First-principles data

[r2SCAN meta-GGA] Fe12BP5 (P-62m): self-consistent anisotropy field in r2SCAN = 2.0 T, self-consistent magnetic hardness κ in r2SCAN = 0.87, self-consistent bound on the energy product in r2SCAN = 360 kJ/m³, magnetisation μ0M in r2SCAN = 1.35 T
[r2SCAN+U] CuPdO2 (P2/m, no. 10): bulk modulus = 172 GPa
[r2SCAN+U] brownmillerite Sr2Co2O5 (Pnma, no. 62): formation energy = -2.1 eV per atom
[r2SCAN+U] CuCoF3 (C2/m, no. 12): calculated band gap = 0.7 eV